Calculated properties

cesium iodate (CsIO3) (Pmn2_1) by r2SCAN → average electron effective mass 0.67 mₑ